{"formula": "ruthenium (Ru)", "sg": "Fm3̄m, No. 225", "case": "under a constant hydrostatic pressure of 4 GPa, in tension along [100], other stresses relaxed, stress and strain counted from the hydrostatic state", "xc": "DFT (r2SCAN)", "remark": "not checked against measurements; approximate; only a few wavevectors were tested", "σ_true at first loss of stability (by phonon softening) [GPa]": 24.6, "critical engineering tensile strain ε_c for the first lattice instability [%]": 7.3}
{"formula": "tantalum trialuminide (TaAl₃)", "sg": "I4/mmm, No. 139", "case": "D022 structure, under a constant hydrostatic pressure of 4 GPa, in shear on (001) along [010], other stresses relaxed, stress and strain counted from the hydrostatic state", "xc": "DFT (r2SCAN)", "remark": "not checked against measurements; approximate; only a few wavevectors were tested", "σ_true at first loss of stability (by phonon softening) [GPa]": 20.2, "shear strain (engineering) at the first loss of stability [%]": 21.8}
{"formula": "scandium nitride (ScN)", "sg": "Fm3̄m, No. 225", "case": "in shear on (001) along [110], other stresses relaxed", "xc": "DFT (r2SCAN)", "remark": "not checked against measurements; approximate; only a few wavevectors were tested", "σ_true at first loss of stability (by phonon softening) [GPa]": 27.2, "shear strain (engineering) at the first loss of stability [%]": 18.6}
{"formula": "silica (SiO₂)", "sg": "P4₁2₁2, No. 92", "case": "α-cristobalite structure, in tension along [001], other stresses relaxed", "xc": "DFT (r2SCAN)", "remark": "not checked against measurements; very rough; only a few wavevectors were tested", "σ_true at first loss of stability (by phonon softening) [GPa]": 1.46, "critical engineering tensile strain ε_c for the first lattice instability [%]": 3.3}
{"formula": "zirconium disilicide (ZrSi₂)", "sg": "Cmcm, No. 63", "case": "C49 structure, axes c < a < b, in shear on (100) along [001], other stresses relaxed", "xc": "DFT (r2SCAN)", "remark": "not checked against measurements; approximate; only a few wavevectors were tested", "σ_true at first loss of stability (by phonon softening) [GPa]": 13.2, "shear strain (engineering) at the first loss of stability [%]": 12.1}